First-principles data

S4 Sn1 V1 [P2/m]
functional: LDA
remark: doubtful: it includes the strain energy of another functional's geometry
enthalpy of formation: -0.76 eV atom⁻¹

Hf4 N4 Ti1 Zr1 [Pm]
functional: PBEsol
volume per atom: 13.3 A^3/atom

As2 Cd1 Sn1 [R-3m], (11-20) surface, 7.9 Å slab
functional: rSCAN
DOS within ~0.2 eV of EF: 0.440 states/eV per atom

Al1 Bi2 Ga1 [P3m1]
functional: optB88-vdW
volume per atom: 33.7 A^3/atom

C5 N1 Nb3 Ta3 [C2]
functional: BLYP
remark: doubtful: it includes the strain energy of another functional's geometry
enthalpy of formation: -0.43 eV atom⁻¹

TaAsO5 [P4/nmm], neutral Ta interstitial, 28-atom cell, from the pure elements
functional: PBE
remark: doubtful
formation energy: -0.44 eV

Ge1 N8 Si4 Sn1 [Pm], neutral V_N (site 1 of 8), 28-atom cell, μi = μi(pure element)
functional: PBE
formation energy: 1.89 eV

Mo1 S1 Te1 [R3m], 2D slab, 2 monolayers
functional: LDA
remark: doubtful: the gap is so narrow that the bands may be crossed or inverted
calculated lowest direct band-gap energy E_dir: 0.486 eV

VNiP [F-43m], (110) surface, 7.6 Å film
functional: PBEsol
magnetization M: 0.38 μB per atom

BaNCSCl [P21/m], As substituting for C, 12.5% As
functional: HSE06@PBE
calculated gap between the highest occupied and lowest unoccupied levels: 1.903 eV
net spin magnetisation per cell: 1 Bohr magnetons
largest local spin magnetic moment μ_spin: 0.194 Bohr magnetons

Cr1 O4 V1 [I41md]
functional: PBE
lattice constant a: 6.441 angstrom
c-axis lattice parameter: 5.740 angstrom
density ρ: 4.656 g/cc
mean nearest-neighbour (NN) spacing: 1.874 angstrom
shortest interatomic distance d_min: 1.832 angstrom

Al, (001) surface, 8.0 Å slab
functional: LDA
work function Φ: 4.41 eV
expt.: work function = 4.41 eV (fcc, (001) face)

As1 Ga6 P3 Sb2 [C2]
functional: r2SCAN
arithmetic mean of the Voigt and Reuss shear moduli: 46.28 GPa
VRH Young's modulus: 114.0 GPa
highest Γ-point phonon frequency of the simulation cell: 343.9 cm⁻¹
alloy formation enthalpy from the P-4m2 parent compounds Ga2PSb and Ga2PAs: 5.027 meV atom⁻¹
νH: 0.232
Vickers hardness predicted by an empirical model: 6.988 GPa

Mo1 Se1 Te1 [C2/m], 2D slab, layer number N = 1
functional: r2SCAN+D3(BJ)
mean nearest-neighbour (NN) spacing: 2.591 angstrom
height difference Δz between the highest and lowest atoms: 3.748 angstrom
lattice constant a: 3.416 angstrom
b: 5.899 angstrom

Ag1 Cu1 S1 [Cmcm], Ni_Cu, substituted fraction x = 1/8
functional: LAK
net spin magnetisation per cell: 0.998 Bohr magnetons
largest local spin magnetic moment μ_spin: 0.823 Bohr magnetons

Pb2 S1 Se1 [P4mm], Al_Pb (next to 2 S and 4 Se), substituted fraction x = 1/16
functional: PBEsol
substitution energy: 0.35 eV

Nb1 O8 Sc2 Ta1 [P2]
functional: SevenNet-0 (machine-learned potential)
vt (polycrystal): 3.276 km/s
Debye characteristic temperature from elastic data: 477.6 K

As4 Ga1 In3 [P-43m], Pb_Ga, substituted fraction x = 1/4
functional: PBE
lattice constant a: 6.135 angstrom
average bond length at the dopant site (4 nearest neighbors): 2.819 angstrom
relative change in volume per atom: 2.711 %

Al1 C1 Nb1 Ti1 [P-3m1], neutral V_C (next to 6 Ti), 32-atom cell, μi = μi(pure element)
functional: PET-MAD-S 1.6 (machine-learned potential)
formation energy: 3.54 eV

Hf1 Se4 Sn1 [P2/m], 2D slab, 3 monolayers
functional: PBE
DOS within ~0.2 eV of EF: 0.228 states/eV per atom

C1 Ge3 [P-6m2]
functional: PET-OMat-S (machine-learned potential)
softest optical mode frequency at q = 0 (negative if unstable): 47.12 cm⁻¹

Cd6SeS5 [P31m]
functional: LDA
direction-averaged hole mass mh (harmonic mean): 0.257 mₑ

Al1 As3 Ga1 In2 Sb1 [Pm]
functional: PBEsol
highest Γ-point phonon frequency of the simulation cell: 327.0 cm⁻¹
alloy formation enthalpy from the Pm parent compounds In2Ga2As3Sb and In2Al2As3Sb: -2.631 meV atom⁻¹

C2 Hf1 Zr1 [P4/mmm], neutral Zr_Hf, 32-site supercell
functional: r2SCAN
avg. 1NN radial relaxation around the defect (+ outward, − inward): 0.015 angstrom
maximum change in position of a host atom: 0.015 angstrom

PtTe2 [P-3m1], (10-10) surface, 7.0 Å film
functional: PBE
DOS within ~0.2 eV of EF: 0.228 states/eV per atom

In1 Sb1, (110) surface, 7.0 Å slab
functional: PET-MAD-S 1.6 (machine-learned potential)
E_surf: 0.50 J m⁻²

C2 Si1 Zr1 [P3m1]
functional: HSE06@PBE
calculated lowest direct band-gap energy E_dir: 1.978 eV

Al2 Li1 Na1 O4 [C2/m], (010) surface, 5.7 Å slab
functional: HSE06@PBE
conduction band minimum below the vacuum level: 1.66 eV

Nb1 Si4 Ti1 [F222], (110) surface, 6.2 Å slab
functional: SevenNet-l3i5 (machine-learned potential)
E_surf: 2.30 J m⁻²

Pt2Mo-type VNi2 [Immm], (001) surface, 3.8 Å film
functional: r2SCAN+rVV10
work function Φ: 5.04 eV

Al2 In1 N12 Sc9 [C2/m]
functional: PBEsol
volume per atom: 10.8 A^3/atom

Cu4ICl3 [R3m], Se substituting for I, under -1% of biaxial strain in the (111) plane (on the ordered crystal's own axes), 1 in 4
functional: PBEsol
lattice constant a: 7.671 angstrom
c-axis lattice parameter: 9.432 angstrom
average bond length at the dopant site (4 nearest neighbors): 2.282 angstrom
relative change in volume per atom: -0.979 %